compound, case, method, remark, Arrhenius desorption activation energy of the intact molecule at 250 °C [eV], log10 of the molecular desorption rate constant in s⁻¹ at 150 °C, log10 of the molecular desorption rate constant in s⁻¹ at 250 °C, log10 of the molecular desorption rate constant in s⁻¹ at 350 °C, log10 of the molecular desorption rate constant in s⁻¹ at 450 °C
"amorphous SiO2 with 4.1 OH per nm², carrying the product of O-H* + Mo(cht)(CO)3 → O-Mo(CO)3(cht·H)*", "H2 adsorbed, 1.45 nm² cell", transition-state theory on HSE06-D3(BJ)//r²SCAN+rVV10, not checked against measurements; one patch of a glass that a learned potential made; the slab has a lower form, 0.07, 12.5, 12.7, 12.8, 12.8